First-principles data

He2CoFeF6 (P2/m, No. 10) by HSE06 => HSE06 band gap 3.98 eV
MnP2O5F2 (C2) by HSE06 => HSE06 band gap 6.10 eV
Ge3VO8 (Cmmm, No. 65) by HSE06 => HSE06 band gap 3.15 eV
ZnCu2O4 (Fd-3m, No. 227) by HSE06 => HSE06 band gap 1.61 eV
CrNiO3 (R-3, No. 148) by HSE06 => HSE06 band gap 1.87 eV
CoKO2 (I-42d, No. 122) by HSE06 => HSE06 band gap 2.74 eV
Fe3Ca5O8 (F222, No. 22) by HSE06 => HSE06 band gap 3.06 eV
RuCrCa2O6 (P21/c, No. 14) by HSE06 => HSE06 band gap 1.86 eV